DFT results

Task: estimate the PBEsol+SOC result for LaNi$_4$Ag in F-43m, no. 216.
Answer: calculated band gap 0.00 eV